Computed values

Task: estimate the r2SCAN+rVV10 result for a single Ni_ad on clean W₂N(001) (β-Mo₂N type, tetragonal) (adsorbed without reacting with the surface) (remark: this method missed its lab check; rests on an intact structure that is metastable against reacting with the surface; the slab's magnetism may be an artefact; the surface is metastable, as it has a lower form).
Answer: energy required to remove the adatom from the surface to vacuum as a free atom 4.50 eV

Task: estimate the DFT-r2SCAN result for an O atom (bonded to 3 In; 3.48 Å from the defect) at an O vacancy (charge +2; the missing O was bonded to 3 In and 1 Ga; nearest metals In at 2.0 Å, In at 2.2 Å, Ga at 2.8 Å, In at 2.8 Å and In at 3.5 Å) in amorphous InGaZnO₄ generated with a cooling rate of 270 K/ps (remark: not checked against measurements; a learned potential made the glass; the structure isn't a minimum in HSE06; includes a lasting rearrangement of the glass; without the cell's charged background, about 0.2 eV higher per unit of positive charge; with the core hole its sign may differ).
Answer: initial-state O 1s core-level shift (CLS) from the mean O binding energy in the defect-free film -0.34 eV and O 1s binding energy shift without final-state effects, relative to the same atom in the absence of the defect -0.07 eV

Q: What does PBEsol (partly with r2SCAN force constants) + T-matrix and Boltzmann transport give for an O_Ge center in diamond-cubic Ge in Fd-3m, #227 (defect charge -1, 1 unpaired spin, O shifted off its lattice site, akin to an interstitial-vacancy complex, no phonon scattering by electrons or holes, 1E20 defects/cc) (remark: the same calculation in r2SCAN missed its lab check on dopants that give free carriers; leaves out scattering by the defect's spin or reorientation; from a small supercell, whose images affect the defect strongly; the host's gap nearly or wholly closes in this functional; rough, as an atom is too loosely held to be harmonic; the force constants are rough; sensitive to a small gap between the defect's levels)?
A: The LTC at 300 K with a 20 nm boundary MFP is 4.68 W m-1 K-1, the LTC at 300 K with a 100 nm boundary MFP is 7.19 W m-1 K-1 and the LTC at 300 K with a 1000 nm boundary MFP is 9.89 W m-1 K-1.

Task: estimate the r2SCAN+rVV10//rev-vdW-DF2 result for COH(ads) → CO(ads) + H(ads) on Al-terminated Al₃Ta(110) (remark: the same calculation in rev-vdW-DF2 missed its lab check).
Answer: activation energy from the adsorbed reactant 0.86 eV